Simulation summary

crystal; space group; case; theory; remark; result
monoclinic HfO₂; P2₁/c; calcium on the hafnium site complexed with tungsten on the hafnium site, charge -1, spin 1/2, about C1 symmetry, nucleus: Ca with 7 O at 2.20 to 2.41 Å, part of the defect, 3.28 Å from the atom with the most spin; DD-PBE0 on HSE06 geometries; -; "quadrupole coupling eQVzz/h of ⁴³Ca -1.87 MHz; net spin on the atom (in its Voronoi cell) 0.001 electrons"
wurtzite AlN; P63mc; Ca on Al's site next to Zn on Al's site, charge +1, spin 3/2, about Cs symmetry, nucleus: Ca with 5 N at 2.19 to 2.74 Å, part of the defect, 2.22 Å from the atom with the most spin; PBEsol on HSE06 geometries; "a state with opposed spins is lower; the ground state is unsure"; "quadrupole coupling eQVzz/h of ⁴³Ca 2.35 MHz; net spin on the atom (in its Voronoi cell) 0.100 electrons"
β-Ga₂O₃; -; aluminum on the gallium site complexed with calcium on the gallium site, charge +1, spin 1, on the Ga site with 6 O at a mean 2.00 Å and the Ga site with 6 O at a mean 2.00 Å, about C1 symmetry, nucleus: Ca with 6 O at 2.12 to 2.31 Å, part of the defect, 2.31 Å from the atom with the most spin; DD-PBE0 on HSE06 geometries; the sign means little, as η is near 1; quadrupole coupling eQVzz/h of ⁴³Ca 4.50 MHz